Within harmonic transition-state theory on rev-vdW-DF2, the reaction cyclo[C(C(CH3)2)CHCHC(CH3)CHCH]* → cyclo[C(C(CH2)(CH3))CHCHC(CH3)CHCH]* + H* on Ru(0001) (remark: this method missed its lab check on barriers) is found to have a log10 k_fwd (s⁻¹) at 200 °C of 7.5, a log10 k_fwd (s⁻¹) at 300 °C of 8.5, a log10 k_fwd (s⁻¹) at 400 °C of 9.2 and a lg(k_rev/s⁻¹) at 300 °C, site-normalised, unit coverages of 3.2.

Within harmonic transition-state theory on r²SCAN+rVV10//rev-vdW-DF2, Si(CH3)3(OH)* dissociation into Si(CH3)2(OH)* and CH3* on Mo(110) (remark: the same calculation in rev-vdW-DF2 missed its lab check on barriers; the saddle is mainly another motion than the bond's breaking) is found to have a log10 k_fwd (s⁻¹) at 200 °C of 4.6, a log10 k_fwd (s⁻¹) at 300 °C of 5.7, a log10 k_fwd (s⁻¹) at 400 °C of 6.5, a lg(k_rev/s⁻¹) at 300 °C, site-normalised, unit coverages of -2.7 and a log10 of the reaction probability per incident gas molecule at 300 °C of -1.3.

Within harmonic transition-state theory on RPBE//rev-vdW-DF2, HCN* → CH* + N* on Rh(111) already carrying 2.0 × 10¹⁴ CN/cm² (A = 1.01 nm²) is found to have a log10 k_fwd (s⁻¹) at 200 °C of 3.7, a log10 k_fwd (s⁻¹) at 300 °C of 5.3, a log10 k_fwd (s⁻¹) at 400 °C of 6.5 and a lg(k_rev/s⁻¹) at 300 °C, site-normalised, unit coverages of 0.1.

Within harmonic transition-state theory on RPBE//rev-vdW-DF2, the reaction Ir(MeCp)* + O* → Ir(cyclo[C(CH2)CHCHCHCH])* + OH* on Ir(211) is found to have a 200 °C forward rate constant per site at unit coverages, log10(k/s⁻¹) of 1.4, a 300 °C forward rate constant per site at unit coverages, log10(k/s⁻¹) of 3.3, a 400 °C forward rate constant per site at unit coverages, log10(k/s⁻¹) of 4.7 and a lg(k_rev/s⁻¹) at 300 °C, site-normalised, unit coverages of 2.0.